Calculated properties

- Al2SbAs [P-4m2], Cl on Sb's site, an ordered alloy: r2SCAN+rVV10 with HSE06 band edges (remark: spin-orbit coupling matters here, and is left out) (0/2+) charge transition level above the VBM 0.58 eV, (0/2+) charge transition level below the CBM 0.75 eV
- rutile GeO₂ [P4₂/mnm], gold in an interstitial position (Auᵢ): DD-RSH-CAM + a hydrogenic model with r2SCAN's band mass (remark: a lower state may be missing; spin-orbit coupling matters here, and is left out; not converged with the cell's size; less sure for a partly filled d or f shell; the host's gap may be too wide; this method missed its lab check) (0/+) charge transition level above the VBM 5.17 eV, (0/+) charge transition level below the CBM 0.02 eV
- zinc-blende InP, indium-site nickel (Ni_In), M_tot = 3 μ_B at q = 0, M_tot = 2 μ_B at q = -1: HSE06 hybrid DFT (-/0) charge transition level above the VBM 0.19 eV, (-/0) charge transition level below the CBM 1.16 eV [experiment: InP (F-43m): defect level above the valence band 0.48 eV (for Ni, first acceptor, substitutional, DLTS)]
- ferroelectric orthorhombic HfO₂, pair made of hafnium-site lanthanum and oxygen-site nitrogen (La_Hf–N_O), most stable geometry for each charge state: HSE06 hybrid DFT (remark: its two charges lie on unlike sites or axes; not checked against measurements) (0/+) charge transition level above the VBM 1.92 eV, pressure coefficient of the energy separation from the VBM up to the (+1/0) level -10 meV/GPa, pressure coefficient of the energy separation from the (+1/0) level up to the CBM 19 meV/GPa
- zircon-type HfSiO₄, pair made of hafnium-site lanthanum and antisite silicon on the hafnium sublattice (La_Hf–Si_Hf), most stable geometry for each charge state: r2SCAN meta-GGA (remark: the pair may not be bound; not checked against measurements) (3-/2-) charge transition level above the VBM 5.18 eV, pressure coefficient of the energy separation from the VBM up to the (-2/-3) level 53 meV/GPa, pressure coefficient of the energy separation from the (-2/-3) level up to the CBM -28 meV/GPa
- B3 AlSb, aluminum-site barium (Ba_Al): DD-RSH-CAM (remark: spin-orbit coupling matters here, and is left out; this method missed its lab check) (-/0) charge transition level above the VBM 0.73 eV, (-/0) charge transition level below the CBM 1.06 eV
- c-BP, palladium in an interstitial position (Pdᵢ): G0W0@r2SCAN + r2SCAN relaxation energies (remark: a lower state may be missing; less sure for a partly filled d or f shell; not converged with the cell's size; not checked against measurements) (0/+) charge transition level above the VBM 0.22 eV
- ZrHfO₄ [Pc], pair made of hafnium-site tantalum and interstitial oxygen (Ta_Hf–Oᵢ), ordered alloy, lowest-energy configuration for each charge state: r2SCAN meta-GGA (remark: not checked against measurements) (2-/-) charge transition level above the VBM 4.19 eV, pressure coefficient of the energy separation from the VBM up to the (-1/-2) level 25 meV/GPa, pressure coefficient of the energy separation from the (-1/-2) level up to the CBM -12 meV/GPa